According to r²SCAN and r²SCAN+rVV10, AlPS$_4$ in P222 (remark: signs depend on the cell's orientation) has a lattice-mediated part of the Pockels coefficient r$_{52}$ of 0.18 pm/V, a lattice-mediated part of the Pockels coefficient r$_{41}$ of -0.05 pm/V and a lattice-mediated part of the Pockels coefficient r$_{63}$ of -0.07 pm/V. According to r2SCAN meta-GGA, stillwellite-type BGeLaO$_5$ in P3$_1$ (remark: signs depend on the cell's orientation) has a lattice-mediated part of the Pockels coefficient r$_{33}$ of 0.21 pm/V, a lattice-mediated part of the Pockels coefficient r$_{11}$ of -0.16 pm/V, a lattice-mediated part of the Pockels coefficient r$_{22}$ of -0.24 pm/V, a lattice-mediated part of the Pockels coefficient r$_{51}$ of -0.15 pm/V, a lattice-mediated part of the Pockels coefficient r$_{41}$ of -0.19 pm/V and a lattice-mediated part of the Pockels coefficient r$_{13}$ of 0.09 pm/V.